The 24 In atoms in a-InGaZnO (In:Ga:Zn = 2:3:1) (undefected host, quenched structure no. 6) was studied in r2SCAN meta-GGA (remark: not checked against measurements; a learned potential made the glass), where its initial-state In 1s core-level shift (CLS) from the mean binding energy of all In sites, averaged over the 10 with 5 O nearest neighbours equals 0.09 eV and its initial-state In 1s core-level shift (CLS) from the mean binding energy of all In sites, averaged over the 13 with 6 O nearest neighbours equals -0.08 eV.